First-principles data

DFT-HSE06 predicts that ordered BaGa1.5Al0.5 (#69) has an electronic density of states near the Fermi level (within about 0.4 eV) of 0.471 states/eV per atom.